Computed values

compound; functional; calculated smallest direct gap [eV]
orthorhombic Ag2SO4; LDA; 1.342